{"compound": "wurtzite zinc monoxide", "system": "Cu(Zn)", "method": "hybrid DFT (HSE06)", "emission width at 300 K (electron capture at charge +1) [eV]": 0.53}
{"compound": "ruthenarsenite (ruthenium monoarsenide)", "method": "DFT (r2SCAN)", "formation energy [eV per atom]": -0.31}
{"compound": "SrAl₂Si₂", "space_group": "P3̄m1", "system": "(0001) facet, a half layer of Sr termination above Si", "method": "DFT (r2SCAN)", "outer atoms move out from slab middle (Sr) [Å]": -0.34}
{"compound": "antiperovskite Mn4N", "space_group": "Pm-3m", "system": "dilute O solute on N's site", "method": "DFT (r2SCAN)", "heat of solution at saturation [eV]": 1.38, "change of volume [Å³ per solute atom]": 2.1}
{"compound": "CuNiO₂", "space_group": "C2/m", "system": "(112̄) facet, O termination above CuNi", "method": "r²SCAN+U", "empty surface states below conduction bottom [eV]": 0.53, "tensile surface stress averaged over directions [N/m]": 3.5}
{"compound": "SrBiO₃", "space_group": "C2/m", "method": "DFT (r2SCAN)", "nearest neighbours (Bi–O) [Å]": 2.12, "nearest neighbours (Sr–O) [Å]": 2.50}
{"compound": "bixbyite scandium(III) oxide", "system": "iron interstitial migration, q=+3, unpaired electrons: 5", "method": "hybrid DFT (HSE06)", "migration barrier (in all three dimensions) [eV]": 1.60}
{"compound": "BiIn2Se4", "space_group": "P4/nnc", "system": "Br on Se's site", "method": "r²SCAN+rVV10 with HSE06 band edges", "remark": "further charges may be stable", "transition level above valence band (+1/-1) [eV]": 1.76, "transition level below conduction band (+1/-1) [eV]": 0.53}
{"compound": "β-trisilicon tetranitride", "system": "chromium interstitial migration, q=+2, unpaired electrons: 4", "method": "hybrid DFT (HSE06)", "migration barrier (along [0 0 1]) [eV]": 0.36}
{"compound": "Mg₄TiN₄", "space_group": "P1̄", "system": "Li(Mg), Wyckoff 2i, x = 0.24, y = 0.98, z = 0.09, growth conditions giving the defect its lowest formation energy", "method": "r²SCAN with HSE06 band edges", "remark": "further charges may be stable", "formation energy with Fermi level at valence band top (charge 0) [eV]": 1.68, "formation energy with Fermi level at valence band top (charge -1) [eV]": 2.43}
{"compound": "Sn₀.₈₈₁S₀.₁₁₉O₂", "space_group": "P4₂/mnm", "system": "random-alloy phase", "method": "DFT (r2SCAN)", "formation energy [eV per atom]": -1.67}
{"compound": "thallous thiocarbonate", "space_group": "C2/c", "system": "(001) facet, S termination above Tl", "method": "r²SCAN+rVV10", "outer atoms move out from slab middle (S) [Å]": -0.05}